| Compound | Symmetry | System | Method | Theoretical band gap [eV] |
|---|---|---|---|---|
| Sr-Mg-Zn compound SrMgZn | P4/nmm | (100) facet, slab thickness = 9.0 Å | r²SCAN | 0.00 |
| Al$_4$Au$_3$AgS$_2$Te$_6$ | P1 | - | HSE12 | 2.29 |
| SrMg$_2$SbBi | Cm | - | r2SCAN+D3(BJ) | 1.26 |
| KLiTlSb | R3m | (11-20) surface, 4.7 Å film | r²SCAN | 1.14 |
| HfSeHBr | R3m | 2D form, 1L | HSE06+D3(BJ) | 2.97 |
| Mg-Sc-Au-In compound MgSc$_2$Au$_4$In | R-3m | (11-20) facet, slab thickness = 11.7 Å | HSE | 0.00 |
| Au-In compound Au$_3$In | - | (001) surface slab, thickness: approx. 10 Å | HSE | 0.00 |
| BaReF$_6$ (barium rhenium fluoride) | R-3m | (11-20) facet, slab thickness = 7.5 Å | HISS | 5.16 |